DFT results

## TiLa3O6 (space group #36)
r²SCAN+U results
density ρ: 5.76 g/cc
energy relative to competing phases: 75 meV/atom

## HfAlLaSrO6 (space group #146)
r²SCAN results
density ρ: 7.17 g/cc
energy relative to competing phases: 41 meV/atom
cohesive energy Ec: 6.87 eV per atom

## Li2BaNd2Sc2Te6 (space group R-3m)
r²SCAN results
density ρ: 5.67 g/cc
energy relative to competing phases: 53 meV/atom
Fermi-level density of states: 0.37 per eV per atom

## Sc4Ga4Ti7GeNb4Sb4O48 (space group #8)
r²SCAN results
density ρ: 5.23 g/cc
energy relative to competing phases: 41 meV/atom
cohesive energy Ec: 6.01 eV per atom